At the r2SCAN+rVV10 level, the $\mathrm{Cd_{Sb}}$ defect in rhombohedral Sb$_2$Te$_3$ shows a Bader charge of the Cd atom in charge state -1 of 0.62 e.